Computed values

Nb2NiSi2 (space group Immm) / r²SCAN / mean Bader basin volume (Nb): 14.3 Å³ / mean Bader basin volume (Ni): 13.3 Å³ / mean Bader basin volume (Si): 14.4 Å³
BaCeAgSe2S (space group Cmcm) / r²SCAN+rVV10 / mean Bader charge (Ag): 0.18 e / mean Bader charge (Ba): 1.48 e / mean Bader charge (Ce): 1.80 e / mean Bader charge (Se): -1.15 e / mean Bader charge (S): -1.16 e
holmium nickel antimonide (HoNiSb2) (space group P4/nmm) / r²SCAN / volume: 21.9 Å³/atom
titanium tin sulfide (Ti4SnS8) (space group R-3m) / r²SCAN / magnetic moment: 0.09 μB/atom
Y-Mg-Au-Ga compound YMgAuGa (space group F-43m) / r²SCAN / absorption of a small sphere in water (400 to 700 nm): 16 μm²/μm³ / absorption of a small sphere in water (700 to 1350 nm): 5.6 μm²/μm³
Ti4CN3 (space group R-3m) / r²SCAN / shear modulus: 205 GPa / Young's modulus: 498 GPa / Poisson ratio: 0.21 / density: 5.29 g/cm³ / hydrostatic bulk modulus: 288 GPa / universal anisotropy index: 0.03
C2N3S3 (space group P2_1/c) / r²SCAN+rVV10 / volume: 15.0 Å³/atom
C10H7N5O2 (space group Cc) / r²SCAN+rVV10 / elastic constant (C46): 5.3 GPa
Hf-Ta-Mn compound HfTaMn (space group I4mm) / r²SCAN / formation energy: 0.01 eV/atom
Y6SbAs2Se3 (space group C2/m) / r²SCAN+rVV10 / wavelength (dip in reflectance): 720 nm / reflectance (dip in reflectance): 8 %
Ni-Rh-In compound NiRhIn2 (space group P4/mmm) / r²SCAN / mean Bader charge (Ni): -0.31 e / mean Bader charge (Rh): -0.75 e / mean Bader charge (In): 0.53 e
potassium cerium actinium selenide (K4Ce3AcSe8) (space group R-3m) / r²SCAN+rVV10 / magnetic moment: 0.06 μB/atom
Rb2H(BH4) (space group Imm2) / r²SCAN / mean Bader charge (Rb): 0.83 e / mean Bader charge (B): 1.80 e / mean Bader charge (H): -0.69 e
copper gold aluminum antimonide (Cu2Au4AlSb) (space group R-3m) / r²SCAN / width of hyperbolic range: 0.00 eV / mean interband ε2 from 800 to 2500 nm: 52
potassium plutonium vanadium sulfide (K3Pu3VS8) (space group R-3m) / r²SCAN+rVV10 / formation energy: -1.76 eV/atom
Y3Mg3C (space group Fd-3m) / r²SCAN / reflectance (450 nm): 50 % / reflectance (550 nm): 55 % / reflectance (633 nm): 60 % / reflectance (650 nm): 60 %
Sr-In-Ga compound Sr2InGa3 (space group Cm) / r²SCAN / volume: 25.1 Å³/atom
YbSiF7 (space group P21) / r²SCAN / field gradient Vzz (Si): 0.59 ×10²¹ V/m² / field gradient's asymmetry (Si): 0.78
In6PoO12 (space group R-3) / r²SCAN / electron mass (in the ab plane): 0.20 m_e / electron mass (along c): 0.24 m_e
KSbO3 (space group Fd-3m) / r²SCAN / electron effective mass: 0.29 m_e
C10H13BiI2O2 (space group C2/c) / r²SCAN+rVV10 / formation energy: -0.19 eV/atom
ScCo2B2C (space group I4/mmm) / r²SCAN / plasma frequency: 3.04 eV / rms Fermi velocity: 3.26 ×10⁵ m/s / resistivity times mean free path: 18.0 ×10⁻¹⁶ Ω m² / lowest plasma frequency: 1.97 eV / highest plasma frequency: 3.45 eV / resistivity times mean free path along best axis: 13.7 ×10⁻¹⁶ Ω m²
C11H14BrNO2 (space group P-1) / r²SCAN+rVV10 / field gradient Vzz (N): -7.13 ×10²¹ V/m² / field gradient's asymmetry (N): 0.26 / quadrupole coupling size (N): 3.52 MHz / highest NQR line (N): 2.87 MHz / field gradient Vzz (Br): 73.2 ×10²¹ V/m² / field gradient's asymmetry (Br): 0.09
AgGa(IO3)4 (space group P-1) / r²SCAN+rVV10 / mean Bader basin volume (Ag): 17.8 Å³ / mean Bader basin volume (Ga): 6.8 Å³ / mean Bader basin volume (I): 15.9 Å³ / mean Bader basin volume (O): 13.8 Å³